DD-PBE0 gives F on O's site in amorphous InGaZnO4 (at an O site originally bonded to Ga at 1.82 Å, Zn at 2.01 Å, In at 2.11 Å) (remark: a learned potential made the glass; not checked against measurements; one site in one model) an O vacancy filling energy relative to ½F2 (q = 0 empty, q = +1 filled, E_F at the CBM, negative if exothermic) of -3.72 eV and an O vacancy filling energy relative to ½F2 (q = +2 empty, q = +1 filled, E_F at the CBM, negative if exothermic) of -4.93 eV.